Computed values

r2SCAN predicts that a Mo atom occupying a Nb lattice site (Mo_Nb) in Nb3Cr3C (Fd-3m) (sublattice concentration 1/12) has an energy of substitution of 0.56 eV.
HSEsol gives the Rh4CoNi5 (110) surface (C2/m) (t_film = 10.5 Å) a theoretical bandgap energy of 0.00 eV.
BEEF-vdW gives the NbW3Mo8 (010) surface (Cmmm) (t_film = 9.4 Å) a vacuum work function of 4.32 eV.
r2SCAN gives KGaSe2 (C2/c) a formation energy per atom of -1.10 eV atom⁻¹.
r2SCAN predicts that the A15 chromium (001) surface (t_film = 10.7 Å) has a density of states within about 0.2 eV of the Fermi energy of 1.046 states/eV per atom.
r2SCAN predicts that Al4In3GaN8 (Cm) has a mass density of 5.304 g/cm³, an avg. NN distance r_NN of 1.936 Å, a lattice parameter a of 22.12 Å, a lattice constant b of 3.270 Å, a unit cell dimension c of 5.679 Å and a conventional unit-cell parameter β of 104.9 degrees.
DD-RSH-CAM predicts that SrBi2S4 (R-3m) has a theoretical widest band gap in the vicinity of the Fermi level of 1.907 eV and a theoretical energy of the lowest unoccupied state relative to the highest occupied state of 1.907 eV.
r2SCAN gives a neutral N vacancy (next to 6 Zr) in Zr3TaN4 (R-3m) (32-atom cell) an average displacement of first-nearest-neighbor atoms away from the defect site of 0.040 Å and a maximum host-atom displacement of 0.099 Å.